DFT results

Bi2Au2NaRb3 [Pm]; HSE06 hybrid DFT; heat of formation -0.4 eV per atom
NaAgGa2Se4 [I-42m]; HSE06 hybrid DFT; calculated Eg (direct) 1.489 eV